Computed values

- one Mg atom on free-standing monolayer 1T-PtSe2 with one Pt vacancy: RPBE on r2SCAN+rVV10 geometries (remark: not checked against measurements; may not be converged; a trap on the path costs more to leave; from below, a trap on the path costs more to leave; leaving the opening costs more; this method shows no barrier at that structure) barrier to pass through the sheet from where it lands (from above) -0.12 eV